According to r2SCAN, Sc2SbAs (P63/mmc) has an energy release (−ΔE) on reactive uptake of H2 of 0.14 eV per molecule and a first-step H2 uptake by mass of 1.06 %.